Simulation summary

Crystal & Case & Theory & Remark & Electric quadrupole interaction constant C_Q(⁶⁷Zn) [MHz] \\
\hline
amorphous InGaZnO4 (a-InGaZnO4) & Zn atom (bonded to 5 O; 3.90 Å from the defect) at interstitial H (charge -1; as H on metal; nearest metals In at 1.8 Å, Zn at 2.0 Å, Ga at 2.9 Å, Ga at 3.0 Å and Ga at 3.2 Å) & HSE06 on r2SCAN geometries & such values missed their lab check; a learned potential made the glass; usually not the lowest form at this charge; includes a lasting rearrangement of the glass & -10.6 \\